ZnMe2 adsorbed on amorphous SiO2 with 4.1 OH per nm², not dissociated, surface concentration 0.69E14 cm-2 by r2SCAN+rVV10 (remark: one small patch, and a learned potential made the glass; the surface is metastable, as it has a lower form) -> shortest nonbonded distance from Zn of the adsorbed species to O of the substrate surface 2.79 Å, largest change in Zn–C bond distance upon adsorption 0.024 Å